A Zn atom (neighbours O at 1.84, 1.88 and 2.01 Å; nearest metal Ga at 3.13 Å; 2.01 Å from the defect) at an O vacancy (charge +1; the missing O was bonded to 1 In, 1 Ga and 1 Zn; nearest metals In at 2.0 Å, Zn at 2.0 Å, Ga at 2.6 Å, Ga at 3.2 Å and In at 3.8 Å) in amorphous InGaZnO4 (cooled at 3 K/ps) was studied in LAK on r²SCAN geometries (remark: not checked against measurements; a learned potential made the glass; it may ionize in a larger cell; the isotropic part lacks core polarization; this form is never the stable one in HSE06), where its isotropic value of the ⁶⁷Zn hyperfine A tensor equals 32.4 MHz, its smallest-magnitude principal value of the ⁶⁷Zn hyperfine tensor equals 28.4 MHz, its principal ⁶⁷Zn hyperfine coupling constant of intermediate magnitude equals 31.4 MHz and its largest-magnitude principal value of the ⁶⁷Zn hyperfine tensor equals 37.5 MHz.